formula & space group & case & functional & remark & result \\
\hline
Ti$_2$S & P6$_3$/mmc & at the lattice parameters of Hf$_2$S & WC & - & density of states within about 0.2 eV of the Fermi level 1.001 states/eV per atom \\
Ta5Cr2 & C2/m & on the lattice of Ta5Mo2 & MACE-MPA-0 (machine-learned potential) & - & shear modulus (Hill average) 59.17 GPa; Young's modulus (Hill average) 158.2 GPa; Poisson's ratio (Hill average) 0.337; longitudinal speed of sound in a polycrystal 4.179 km/s; transverse speed of sound in a polycrystal 2.074 km/s; elastic Debye temperature 267.4 K \\
TlTe & I4/mcm & - & DFT (PBEsol) & - & lowest optical phonon at the zone centre (negative if imaginary) 21.42 cm⁻¹ \\
AuPd2AgSn2 & P3m1 & - & HSE06 hybrid DFT & - & formation energy -0.3 eV/atom \\
BaCaSr2Zn2Bi4 & Cm & +3% biaxial strain in the (001) plane & DFT (PBEsol) & doubtful: the gap is so narrow that the bands may be crossed or inverted & calculated band gap 0.0 eV \\
MgCd$_3$Po$_4$ & P$\bar{4}$3m & - & HSE06 hybrid DFT & - & calculated smallest direct gap 0.562 eV \\
Sc$_2$Y$_2$GaN$_5$ & R$\bar{3}$m & - & PBEsol0 & - & bulk modulus 207 GPa \\
TaW2Ag & Fm-3m & - & PET-MAD-S 1.6 (machine-learned potential) & - & volume 17 Å³/atom \\
W$_2$GaC & P6$_3$/mmc & - & HSE06 hybrid DFT & - & lowest optical phonon at the zone centre (negative if imaginary) 59.03 cm⁻¹ \\
Sb$_8$Se$_5$STe$_6$ & Cm & +3% axial strain along [100] at fixed cross-section & rev-vdW-DF2 & - & electron effective mass 0.15 m_e \\
CsAsCl$_6$ & F$\bar{4}$3m & at the lattice parameters of CsVCl$_6$ & WC & - & electron effective mass 0.93 m_e \\
Bi3InS6 & R3m & at 1.5 GPa & HSE06+D3 & - & volume 24 Å³/atom \\